Computed values

| Crystal | Symmetry | System | Functional | Remark | Result |
|---|---|---|---|---|---|
| subsurface P migration toward the (100) surface of Rh | - | 1.7 P/nm², subsurface (2.15–4.3 Å) → surface, most stable sites | RPBE on rescaled rev-vdW-DF2 geometries | not checked against measurements; a host atom moved far off its site; the saddle leads to a state with a displaced host atom | overall energy barrier without zero-point correction 0.33 eV |
| GaN(10$\bar{1}$0) (clean surface) | - | surface Ga atom (bonded to 3 N, and to Cl of the adsorbate; 0.1 Å below the adsorbate-free surface's top heavy atom; Ga-N 1.82 to 1.94 Å, Ga-adsorbate Cl 2.31 Å; one of 2 alike) beside intact adsorbed Si2Cl6, surface concentration Γ = 1.01 nm⁻² | r2SCAN on r2SCAN+rVV10 geometries | partly dissociated, with a bond stretched by over 18%; at best metastable, as a reacted form is lower | ground-state Bader charge of Ga 1.59 e; final-state partial charge on Ga from Bader analysis, including the charge of the core hole 1.90 e; initial-state ΔBE(Ga 2p3/2) range across like atoms (max − min) 0.35 eV |
| molybdenum mononitride | Pnma, no. 62 | He bound to the Mo vacancy, He coordinated by 6 N and 4 Mo, vacancy formation energy included, He referenced to He gas and removed Mo to elemental Mo | RPBE on rescaled r2SCAN geometries | not checked against measurements; the defect's cell may have distorted, which slightly raises its energy | solution energy without ZPE correction 2.08 eV; dissolution energy with r2SCAN zero-point correction 2.19 eV |
| aqueous-phase HF$_{2}$⁻ attack cleaving the Ge–N linkage of the GeF$_{3}$-NH$_{2}$ cluster representing an oxidized germanium nitride surface | - | 3 additional explicit waters, etchant concentration 1 mol/L, associative mechanism, alternative to the lowest-energy path located | LC-ωPBE-D3(BJ)/SMD//B3LYP-D4 | this method missed its lab check; rough, as a constrained structure stands in for a saddle | free energy of activation ΔG$_{act}$ (25 °C, max. rise from reactants or any prior minimum) 91.8 kJ mol⁻¹ |
| hydroxylated monoclinic HfO2(-111), with 2.3 terminal OH and 2.3 bridging OH per nm² | - | reaction O-H* + O-HfBr3* → (O)2HfBr2* + HBr (later ligand exchange; following O-H* + HfBr4 → O-HfBr3* + HBr; the grafted Hf is bonded to two O and one OH of the surface), 1.31 nm² cell | RPBE//r2SCAN+rVV10 | r2SCAN+rVV10 missed its lab check on barriers; a lower path may exist; other bonds change too; the path ends above the lowest product, and the step's own rise may be far lower; the saddle may be that of another motion | overall energy barrier including desorption (largest rise from any state to a later one) 1.50 eV |
| elementary step CH$_{3}$CH(CH$_{3}$)OH* → CH$_{3}$CH(CH$_{3}$)O* + H* on the Ir(111) surface precovered by 2.5 Me-amd nm⁻² | - | 1.61 nm² cell, Me-amd: N,N'-dimethylacetamidinate | rev-vdW-DF2 | this method missed its lab check on clean surfaces' barriers; it binds differently on the clean surface; the clean surface's cell may differ in width | ΔΔE_TS (covered − clean, each vs. gas phase) 0.08 eV |
| gas-phase abstraction Rh(EtCp)(cod) + OH → Rh(cyclo[C(CH2CH2)CHCHCHCH])(cod) + H2O | - | cod: 1,5-cyclooctadiene | PBE0-D3(BJ)//ωB97X-D3(BJ) | the same calculation in ωB97M-V missed its lab check on transition metals' reaction enthalpies | enthalpy change from reactants to products at 298 K -69.2 kJ mol⁻¹ |
| amorphous SiO2 on monolayer MoS2 | - | Mo atom (bonded to 1 F at 2.20 Å and 5 S at 2.37 to 2.39 Å; bonded to the added F; 3.1 Å into the monolayer MoS2 from the other interface) at an S vacancy with added 2 F (charge 0; 0.8 Å into the monolayer MoS2 from the interface) in a stack | HSE06 ΔSCF on HSE06+D3(BJ) geometries | atoms' shifts narrowly missed their lab check; one small model of the interface | Mo 3d XPS shift relative to the mean line of pristine monolayer MoS$_{2}$ 0.43 eV |
| TiCl$_{4}$(ads) → TiCl$_{3}$(ads) + Cl(ads) on TiSi$_{2}$(111) (C54 phase, Si termination, H precoverage 17.6 nm⁻²) | - | in-plane cell area 1.36 nm² | harmonic transition-state theory on optB88-vdW//rev-vdW-DF2 | the same calculation in rev-vdW-DF2 missed its lab check on clean surfaces' barriers; the layer has a lower arrangement that the search missed; the barrier may be too high, as the path starts above the reactants' lowest state; the surface itself rearranges; the search may have missed a lower arrangement of the layer; may include a further rebuilding of the surface; may be too fast, as any rise to the separated fragments isn't counted | log10 of the reactive sticking probability at 300 °C, assuming no blocking by the layer -6.2 |
| aqueous cleavage of the Ge-O bond of Ge(GeH3)2(OH)-OGeH3 (a cluster model of germanium's native oxide) by acid hydrolysis with H3O⁺ | - | associative pathway, 3 additional explicit waters, etchant concentration 1 mol/L | PBE0-D3(BJ)/SMD//B3LYP-D4 | this method missed its lab check | complexation free energy at 25 °C (reactant complex minus separated reactants) 10.4 kJ mol⁻¹; Gibbs free energy of the first transition state (Ge-O bond formation) relative to the separated reactants at 25 °C 34.0 kJ mol⁻¹; Gibbs energy of the addition intermediate at 25 °C measured from the isolated reactants 33.6 kJ mol⁻¹; G$_{rel}$ of transition state 2 (H transfer and Ge–O bond rupture, 25 °C, zero at the isolated reactants) 30.6 kJ mol⁻¹; Gibbs free energy of the product complex relative to the separated reactants at 25 °C 16.0 kJ mol⁻¹ |
| monolayer of AlInTe$_{3}$ adopting the α-In$_{2}$Se$_{3}$ structure, layer sequence Te–In–Te–Al–Te from top to bottom | - | relative to the fourfold-metal-below polar form and on its lattice, a polar AbBaC stacking | LDA | not checked against measurements; the gap closes away from the polar form, so it's sensitive to the k-mesh | E − E$_{polar}$ 3.10 meV per 5-atom cell |
| Cl-loss channel forming NbCl$_{4}$(C$_{2}$H$_{4}$)⁻ in DEA to gaseous NbCl$_{5}$(C$_{2}$H$_{4}$) | - | - | B2GP-PLYP-D3(BJ)//ωB97X-D3(BJ) | not checked against measurements | thermochemical threshold at 0 K -0.06 eV |
| polar orthorhombic (Pca21) Hf$_{0.5}$Zr$_{0.5}$O$_{2}$ with Y on 12.5% of the cation sites and Mo on 6.25% of the cation sites | - | cell relaxed to zero stress, single Hf$_{13}$Zr$_{13}$Y$_{4}$Mo$_{2}$O$_{64}$ SQS, all units switched together through Pbcm, oxygen penetrating the cation planes | PBEsol | the same calculation in r2SCAN+rVV10 missed its lab check; real films switch at far lower fields | intrinsic coercive field from max. dE/dP along the path, forward switching 17.8 MV/cm; backward intrinsic coercive field (maximum-slope estimate from the switching path) 18.0 MV/cm |
| amorphous In-Ga-O with In:Ga = 1:5 | - | O atom (neighbours Ga at 1.85 Å (which has 4 O), Ga at 1.96 Å (4 O), Ga at 1.97 Å (4 O); 1.74 Å from the defect) at an O vacancy with one H 3.0 Å away (charge 0; as H on metal; the missing O was bonded to 3 Ga; the metals nearest to the vacant site are Ga at 1.6 Å, Ga at 1.8 Å, Ga at 2.2 Å, Ga at 3.5 Å and Ga at 3.5 Å) | r²SCAN | not checked against measurements; a learned potential made the glass; this form is never the stable one in HSE06 | isotropic ¹⁷O hyperfine constant a$_{iso}$ -105 MHz; smallest-magnitude principal component of the oxygen-17 hyperfine interaction -94.0 MHz; intermediate-magnitude principal value of the ¹⁷O hyperfine tensor -94.0 MHz; largest-magnitude ¹⁷O A-tensor principal component -128 MHz |
| second transition state in the aqueous cleavage of the Ge-Ge bond of Ge(OH)2F-GeH3 (a cluster model of germanium) by water | - | 3 further explicit waters, in pure water, associative path; at this point: Ge-Ge breaks | ωB97M-V/SMD//B3LYP-D4 | - | Ge-Ge Wiberg bond order (bond to the leaving group) 0.09; central Ge atomic charge (IAO) 1.83 e; net atomic charge of the leaving Ge from IAO population analysis -0.35 e |
| SiO$_{2}$ on the (0001) and (000-1) surfaces of 4H-SiC | - | Si atom (bonded to 3 C at 1.86 to 1.97 Å; 1.9 Å from the defect's centre; 6.4 Å into the 4H-SiC from the interface at the C face (000-1) of 4H-SiC) at a C vacancy (charge 0; 6.4 Å into the 4H-SiC from the interface at the Si face (0001) of 4H-SiC) in a stack | HSE06 ΔSCF | atoms' shifts narrowly missed their lab check; one small model of the interface; the frozen core made Si's shifts 12% too large in test molecules | Si 2p core-level shift relative to the mean binding energy inside defect-free 4H-SiC -0.43 eV |
| hydroxylated α-Al2O3(0001), with 15.3 bridging OH per nm² | - | band of the antisymmetric C-H stretch of CH3 bonded to N (the higher in wavenumber of 2 such; 2 modes per cell) at the reacting site before the step O-H* + O-SiMe2(NMe2)* → (O)2SiMe2* + HNMe2 (earlier: SiMe2(NMe2)2 binds at O-H and loses NMe2 as HNMe2), 1.4 nm² cell | r2SCAN+rVV10 | such values missed their lab check in r2SCAN+rVV10 | intensity-weighted average harmonic wavenumber 3108 cm^-1; anharmonic wavenumber ν̃_anh (Morse approximation) 2975 cm^-1; harmonic band position after H → D exchange 2298 cm^-1 |
| amorphous In-Zn-O with In:Zn = 5:1 | - | In atom (with a share of the trapped electrons; neighbours O at 2.15, 2.31 and 2.47 Å; nearest metal In at 2.91 Å; 2.2 Å from the defect) at an O vacancy holding one H (charge -1; as H on metal; the missing O was bonded to 4 In; nearest metals In at 2.0 Å, In at 2.2 Å, In at 2.3 Å, In at 2.4 Å and Zn at 3.3 Å) | r²SCAN | not checked against measurements; a learned potential made the glass; it may ionize in a larger cell; metals trap two of the electrons, and in HSE06 such forms are almost never as stable as charge +1; without the cell's charged background, about 0.2 eV higher per unit of positive charge; with the core hole its sign may differ | initial-state In 1s core-level shift (CLS) from the mean In binding energy in the defect-free film 0.54 eV; In 1s binding energy shift in the initial-state approximation, relative to the same atom without the defect 0.38 eV |
| hydroxylated bixbyite Y$_{2}$O$_{3}$(111) surface with 3.1 bridging OH groups per nm² | - | adsorbed product of the step O-H* + AlMe3 → O-AlMe2* + CH4, surface concentration Γ = 0.52 nm⁻² | r2SCAN on r2SCAN+rVV10 geometries | the product may have lower forms | adsorbate-induced vacuum level shift relative to the adsorbate-free surface 0.63 eV |
| HfN | Fm-3m | free-standing 0.44 nm diameter [100] nanowire, 6 atoms per repeat, as Hf3N3, 300 K, current along the wire | PBEsol on rescaled r2SCAN geometries | not checked against measurements; run without spin, though it may be magnetic | conductance in the ballistic limit 1.37 G₀; conductance per unit cross-section in the ballistic limit 0.702 ×10¹⁵ S/m²; bulk-normalized ballistic conductance per area 0.651; relative conductivity σ/σ$_{bulk}$ (constant-τ approximation, same τ for both) 0.326 |
| dissociation of adsorbed SiH$_{3}$Cl into adsorbed SiH$_{2}$Cl and H on CH$_{2}$CHCH$_{2}$-precovered Co/Si-terminated CoSi(100) (3.4 CH$_{2}$CHCH$_{2}$/nm²) | - | in-plane cell area 1.17 nm² | harmonic transition-state theory on rev-vdW-DF2 | this method missed its lab check on clean surfaces' barriers; the layer rearranges into a higher form than its reference, and a lower one may exist; it may split as it lands | log10 of the forward rate constant in s⁻¹ at 200 °C 11.7; log10 of the forward rate constant in s⁻¹ at 300 °C 11.9; log10 of the forward rate constant in s⁻¹ at 400 °C 12.1 |
| O-decorated V_N near the interface between Si$_{3}$N$_{4}$ and the polar GaN surfaces | - | 1.5 Å deep in a-Si$_{3}$N$_{4}$ on Ga-face GaN (0001), interface 1 | HISS | one site in one model; a metastable level in HSE06; the defect moves or rebonds away from this site; the same calculation in HSE06 missed its lab check | E(+1/0) − E$_{V}$, with E$_{V}$ of GaN 3.60 eV |
| amorphous oxide with a metal composition of In:Ga:Zn = 3:2:1 | - | O atom (of a hydroxyl; neighbours Ga at 1.99 Å (which has 5 O), In at 2.25 Å (6 O), In at 2.28 Å (6 O); H at 1.008 Å; 1.01 Å from the defect) at interstitial H (charge +1; as a hydroxyl; nearest metals In at 2.6 Å, In at 2.6 Å, Ga at 2.6 Å, Ga at 2.7 Å and In at 3.0 Å) | r²SCAN | not checked against measurements; a learned potential made the glass; without the cell's charged background, about 0.2 eV higher per unit of positive charge; with the core hole its sign may differ | initial-state O 1s core-level shift (CLS) from the mean O binding energy in the defect-free film 0.82 eV; O 1s binding energy shift in the initial-state approximation, relative to the same atom without the defect 1.58 eV |
| the gas-phase dissociative ionization e⁻ + V(NtBu)Cl3 → V(NtBu)Cl2 + Cl⁺ + 2 e⁻ | - | - | B2GP-PLYP-D3(BJ)//ωB97X-D3(BJ) | not checked against measurements; the double hybrid and the other functionals disagree; spin-contaminated | thermochemical threshold at 0 K 17.71 eV |
| α-cristobalite SiO2(101) with 4.9 single silanols per nm² | - | O atom (in C8H24GeO2SbSi2; bonded to C and Ge; accepting an H bond from O; one of 2 alike) of the adsorbed product of the step O-Ge(OMe)3* + Sb(SiMe3)3 → O-Ge(OMe)2(Sb(SiMe3)2)* + SiMe3(OMe) (earlier: Ge(OMe)4 binds at O-H and loses OMe as MeOH), coverage 0.61 per nm² | HSE06 ΔSCF on r2SCAN+rVV10 geometries | not checked against measurements; the product may have lower forms; less sure, as electrons probably drifted into a level that the hole pulls down | core-level O 1s binding-energy shift (relative to O bonded to C and Ge in gaseous Ge(OMe)4) -0.27 eV |
| cuprite copper(I) oxide | - | Pt interstitial, Δμ$_{i}$ = 0 for all elements, relative to the elemental phases | r2SCAN with HSE06 band edges | a lower state may be missing; not checked against measurements | ΔH$_{f}$ (E$_{F}$ = E$_{VBM}$ + E$_{g}$/2) 2.46 eV; favored charge state for the Fermi level at the gap center 0.00 e |
| Ta(NMe2)5 adsorbed on bare wurtzite ZnO(10-10) | - | coverage 0.54 per nm², intact | rev-vdW-DF2//r2SCAN+rVV10 | not checked against measurements | adsorption energy, defined as E(adsorbate/surface) − E(surface) − E(free adsorbate) -1.84 eV |
| β-Ga2O3 | C2/m | F on O's site next to Mg on Ga's site, charge +1, spin 1/2, on the O site with 3 Ga at a mean 1.91 Å and the Ga site with 6 O at a mean 2.00 Å, about C1 symmetry, nucleus: Mg with 5 O at 1.96 to 2.13 Å and 1 F at 2.11 Å, part of the defect, 2.13 Å from the atom with the most spin | DD-PBE0 on HSE06 geometries | the isotropic part lacks core polarization | ²⁵Mg Fermi contact term a$_{iso}$ 2.17 MHz; anisotropic ²⁵Mg hyperfine coupling constant b (A∥ = a + 2b) -0.30 MHz |
| cobalt aluminide | Pm$\bar{3}$m, no. 221 | Ar bound to the Co vacancy | PBEsol on rescaled r2SCAN geometries | not checked against measurements; run without spin, though r2SCAN would give the crystal moments; the small cell strains the interstitial, raising its energy | common logarithm of the vacancy content per matrix atom that puts half of the Ar in Ar–vacancy complexes at 100 °C -68.8; common logarithm of the vacancy content per matrix atom that puts half of the Ar in Ar–vacancy complexes at 400 °C -38.1; common logarithm of the vacancy content per matrix atom that puts half of the Ar in Ar–vacancy complexes at 800 °C -23.9 |
| gas-phase protolysis TaH3Cp2 + HCl → TaH3CpCl + CpH | - | - | ωB97M-V//ωB97X-D3(BJ) | - | Eckart κ(T) for the highest transition state at T = 100 °C 1; Eckart κ(T) for the highest transition state at T = 200 °C 1; Eckart κ(T) for the highest transition state at T = 300 °C 1; Eckart κ(T) for the highest transition state at T = 400 °C 1 |
| Pt on Si's site near the interface of SiO2 on Si0.75Ge0.25(001) strained to Si | - | z = 3.4 Å into Si$_{0.75}$Ge$_{0.25}$, with z = 0 at interface 1 | r²SCAN | one site in one model; one charge is only metastable | E(+1/0) − E$_{V}$, with E$_{V}$ of Si$_{0.75}$Ge$_{0.25}$ -0.31 eV; E(-1/-2) − E$_{V}$, with E$_{V}$ of Si$_{0.75}$Ge$_{0.25}$ 0.80 eV |
| rhodium aluminide | Pm$\bar{3}$m, no. 221 | Bi diffusion by exchange with a vacancy, Al sublattice, paired with V_Al, rich limits at the elemental references or the onset of spontaneous vacancy formation, other compounds not considered | PBEsol on r2SCAN geometries | the same calculation in r2SCAN missed its lab check; an upper bound; diffusion in real samples may be far faster | activation energy for diffusion including vacancy formation in the rhodium-rich limit 1.46 eV; activation energy for diffusion including vacancy formation in the aluminum-rich limit 3.39 eV |